Calculations on Y replacing Hf complexed with Cu in an interstitial position in m-HfO2 (charge -1, spin 1/2, about C1 symmetry, nucleus: O with 4 Hf at 2.10 to 2.32 Å and 1 Cu at 2.19 Å, 2.19 Å from the atom with the most spin) with PBEsol on HSE06 geometries (remark: this charge is never the stable one) yield an isotropic hyperfine interaction with the oxygen-17 nucleus of -48.3 MHz, an anisotropic ¹⁷O hyperfine coupling constant b (A∥ = a + 2b) of -10.7 MHz, a ¹⁷O quadrupole coupling constant of 1.41 MHz and an integrated spin magnetization in the atom's Voronoi volume of 0.078 electrons.